First-principles data

## Ni5ZrO4(BO3)2 (space group Pnma)
r2SCANh results
net magnetic moment μ: 0.00 μ_B/atom

## ZrIrP (space group Pnma)
r2SCAN results
net magnetic moment μ: 0.00 μ_B/atom

## Ge2BP (space group I-42d)
r2SCAN results
net magnetic moment μ: 0.00 μ_B/atom

## Hg7In32TcSe24 (mercury indium technetium selenide) (space group P1)
r2SCAN+rVV10 results
net magnetic moment μ: 0.00 μ_B/atom

## Ba15SrZr4Ti12O48 (space group R3m)
HSE06 results
net magnetic moment μ: 0.00 μ_B/atom

## intermetallic Y2Au2In (space group P4/mbm)
r2SCAN results
net magnetic moment μ: 0.00 μ_B/atom

## BaTa6O16 (barium tantalum oxide) (space group Amm2)
r2SCAN results
net magnetic moment μ: 0.00 μ_B/atom

## CaSi2B2O8 (space group P-1)
r2SCAN+rVV10 results
net magnetic moment μ: 0.00 μ_B/atom

## Hf4Os7Ge6 (space group Im-3m)
r2SCAN results
net magnetic moment μ: 0.00 μ_B/atom

## intermetallic La11Ni4Ag9 (space group Cmmm)
r2SCAN+rVV10 results
net magnetic moment μ: 0.00 μ_B/atom

## Na2UTiO6 (sodium uranium titanium oxide) (space group R3)
r2SCAN results
net magnetic moment μ: 0.00 μ_B/atom

## KNaO (potassium sodium oxide) (space group P4/nmm)
r2SCAN results
net magnetic moment μ: 0.00 μ_B/atom

## Sc5Co2In4 (space group Pbam)
r2SCAN results
net magnetic moment μ: 0.00 μ_B/atom

## Nb5Ge (niobium germanide) (space group Cmmm)
LDA results
net magnetic moment μ: 0.00 μ_B/atom

## intermetallic Tb4Ru3Cu (space group P4/mmm)
r2SCAN results
remark: 4f moments left out
net magnetic moment μ: 0.00 μ_B/atom

## KCaSb (potassium calcium antimonide) (space group P4/nmm)
r2SCAN results
net magnetic moment μ: 0.00 μ_B/atom